| Compound | Space group | Method | Remark | Electron effective mass [m₀] |
|---|---|---|---|---|
| BaSr2Hf3O9 | P-3m1 | LDA+U | - | 0.45 |
| Ba2TiSnO6 | P4/mmm | PW91 | doubtful | 0.42 |
| Pb4SSe3 | Pmm2 | GLLB-SC | doubtful | 0.18 |
| Mg3Be3Zn2S8 | C2/m | PBE | - | 0.63 |